Computed values

[WC] GaAlCdS₄ (C2) (remark: doubtful: it includes the strain energy of another functional's geometry): mixing enthalpy with respect to I4̄ CdGa₂S₄ and I4̄ CdAl₂S₄ = 0.543 meV atom⁻¹